Simulation summary

| Formula | Symmetry | Case | Functional | Remark | Result | experimental value |
|---|---|---|---|---|---|---|
| VZrSr2O6 | P4/mmm | +1.5% equibiaxial strain in (001) | HSE | - | largest on-site spin moment 0.881 μB | - |
| FeNdSi | P4/nmm | - | GGA-PBE | - | cell volume per atom 18.9 Å³ per atom | - |
| Cu8NiSb3 | I-4m2 | -1% strain applied along the [001] axis | GGA-PBE | - | DOS within ~0.4 eV of EF 0.363 states/eV per atom | - |
| TiSi2C3 | I-4m2 | - | GGA-PBE | - | hole effective mass (harmonic mean over directions) 0.723 m_0; Hill shear modulus 85.74 GPa; modulus of elasticity (Hill average) 223.7 GPa; stiffness matrix element C11 393.7 GPa; stiffness matrix element C12 45.54 GPa | - |
| NiCoSi2 | Pmn21 | +1% equibiaxial strain in (001) | PET-MAD-S 1.6 (machine-learned potential) | - | cell volume per atom 11.8 Å³ per atom | - |
| ordered Cd0.875Zn0.125Se | P3m1 | - | PET-OMat-S (machine-learned potential) | - | cell volume per atom 29.1 Å³ per atom | - |
| MoWO5 | I4mm | - | PET-OMat-S (machine-learned potential) | - | wavenumber of the lowest-lying optical phonon at the Brillouin zone centre (negative if imaginary) -36.17 cm⁻¹ | - |
| ordered Sn0.25Ge0.75O2 | C2/m | - | PBE0@PBE | - | calculated direct gap Eg,dir 4.106 eV | - |
| MgGeNAs | P3m1 | - | MACE-MPA-0 (machine-learned potential) | without LO-TO splitting | highest-frequency Γ mode without LO–TO splitting 639 cm⁻¹ | - |
| CdSn5O6 | Cm | - | HSE | - | calculated E_gap 0.97 eV | - |
| Sn4AgAu3 | Pmma | - | GGA-PBEsol | - | mass density 10.82 g cm⁻³; mean nearest-neighbor separation 2.812 angstrom; a 5.531 angstrom; b lattice parameter 4.290 angstrom; unit cell dimension c 15.18 angstrom; ⟨d⟩ from the Ag site to its 8 NNs 2.840 angstrom | - |
| AlCrCdO4 | Imma | - | PBE+U | - | largest on-site spin moment 2.980 μB | - |
| Sn2Si7C | P1 | under biaxial strain of +2.4% in the (001) plane, other dimensions fixed | GGA-PBEsol | doubtful: it relaxed to a cell whose proportions differ from the given one's by over 8% | strain energy 13.03 meV per atom; mean biaxial stress (tension positive) 4.221 GPa | - |
| CsNC | Amm2 | on the lattice of CsNO | r²SCAN | - | wavenumber of the lowest-lying optical phonon at the Brillouin zone centre (negative if imaginary) 122.2 cm⁻¹ | - |
| PbNbSi2Ge4 | Pm | - | SevenNet-l3i5 (machine-learned potential) | - | cell volume per atom 21.7 Å³ per atom | - |
| ordered Hf0.25Ti0.75Si | Pmmm | at 7.5 gigapascals | PET-OMat-S (machine-learned potential) | - | cell volume per atom 14.6 Å³ per atom | - |
| CdP2SnS6 | R3 | - | rev-vdW-DF2 | - | a 6.430 angstrom; unit cell dimension c 19.32 angstrom; mass density 3.495 g cm⁻³; mean nearest-neighbor separation 2.205 angstrom | - |
| ZnSnN2 | P3m1 | - | GGA-PBE | - | cell volume per atom 14.0 Å³ per atom | - |
| CoNi3Si4 | Pm | -1.5% biaxial strain in the (010) plane | GGA-PBEsol | - | DOS within ~0.2 eV of EF 0.266 states/eV per atom; strain energy 1.162 meV per atom; mean biaxial stress (tension positive) -1.107 GPa | - |
| BiCoPr | Pnma | - | GGA-PBE | - | cell volume per atom 23.1 Å³ per atom | - |
| Ba2BiTaO6 | R-3 | +2% biaxial strain in the (0001) plane | MACE-MPA-0 (machine-learned potential) | - | strain energy 9.279 meV per atom; mean biaxial stress (tension positive) 4.504 GPa | - |
| ordered InAl0.75Ga0.25S3 | R3 | - | r2SCAN+D3(BJ) | - | ΔHf -0.98 eV/atom | - |
| ordered Mg0.5Zn0.5O | I-42d | +0.5% equibiaxial strain in (100) | PBE+D3 | - | strain energy 0.105 meV per atom; mean biaxial stress (tension positive) 0.240 GPa | - |
| ordered LaAg2Al0.5Ga0.5 | R-3m | - | PET-MAD-S 1.6 (machine-learned potential) | - | stiffness matrix element C11 61.84 GPa; stiffness matrix element C12 75.27 GPa; stiffness matrix element C13 60.28 GPa; stiffness matrix element C33 100.1 GPa; stiffness matrix element C44 4.74 GPa | - |
| ordered Ge0.5Si0.5O2 | I-4m2 | - | mBJ | - | hole effective mass (harmonic mean over directions) 2.829 m_0 | - |
| 2H-WS2 | P63/mmc | - | rev-vdW-DF2 | - | ΔHf -0.97 eV/atom | formation enthalpy -62 kcal/mol, or -0.896 eV/atom (298 K) |
| SnGeO2 | - | sheet | PBE0@PBE | - | calculated E_gap 3.22 eV | - |
| ordered Mg0.5Zn0.5Se | R3m | -1.5% strain applied along the [0001] axis | HSE06@PBE | - | calculated E_gap 2.60 eV | - |
| SnSi4C | P3m1 | - | MACE-MPA-0 (machine-learned potential) | doubtful: it relaxed to a cell whose proportions differ from the given one's by over 8% | wavenumber of the lowest-lying optical phonon at the Brillouin zone centre (negative if imaginary) 50.70 cm⁻¹ | - |
| MoSSe | P63mc | - | PBE+D3(BJ) | - | stiffness matrix element C33 68.04 GPa; stiffness matrix element C44 22.41 GPa | - |
| SnTiSr2O6 | I4/m | at 8 gigapascals | HSE | - | calculated E_gap 4.85 eV | - |
| Si3C | R3m | - | r²SCAN | - | DOS within ~0.2 eV of EF 0.154 states/eV per atom; mean Fermi velocity ⟨vF⟩ 6.373 10⁵ m/s | - |